DFT results

## SrRuZnP [P4/nmm, tetragonal]
r²SCAN results
magnitude of e²qQ/h at the Ru site: 72.1 MHz
highest nuclear quadrupole resonance frequency of ruthenium: 21.6 MHz
zz component of the Zn electric-field-gradient tensor in its principal axis system: 1.03 ×10²¹ V/m²
Zn quadrupolar asymmetry parameter η_Q: 0.00
magnitude of e²qQ/h at the Zn site: 3.05 MHz
highest nuclear quadrupole resonance frequency of zinc: 0.914 MHz

## Ba3Al2Ge2 [C2/m, monoclinic]
r²SCAN results
magnitude of e²qQ/h at the Ge site: 53.3 MHz
highest nuclear quadrupole resonance frequency of germanium: 8.70 MHz